First-principles data

We ran WC on rhombohedral Mg2Cd3S3Te2 (space group No. 160) (remark: doubtful: it includes the strain energy of another functional's geometry) and found that its E_form is -0.7 eV per atom.